According to r²SCAN, the (10-10) surface plane of Sr-Ni compound Sr2Ni3 (#164) (film thickness 14.0 Å) has a workfunction of 2.8 eV.

At the LDA level, the (11-20) surface plane of dilithium sulfide (#194) (film thickness 7.8 Å) shows an electron affinity χ of 2.0 eV.